Simulation summary

crystal; symmetry; theory; magnetic moment [μB per atom]
LuNiC2; Amm2, No. 38; r2SCAN+rVV10; 0.0
LaB2; P6/mmm, No. 191; GGA-PBE; 0.0
Y3PtTeBr2; R3m; optB86b-vdW; 0.0
AlHF2; C2/c, No. 15; r2SCAN+rVV10; 0.0
LuSnSbO6; Pna21, No. 33; r²SCAN; 0.0
PbAc2I2; R-3m, No. 166; rev-vdW-DF2; 0.0
KSrP; Pnma, No. 62; r2SCAN+rVV10; 0.0
Ac3Au2Si2; C2/m, No. 12; r²SCAN; 0.0
Si3As2I3; P-3, No. 147; HSE06+D3; 0.0
MgMoN2; P63/mmc, No. 194; r²SCAN; 0.0
BaLaCuO4; I4mm, No. 107; r²SCAN; 0.0
ThSnBr6; P-31c; r2SCAN+rVV10; 0.0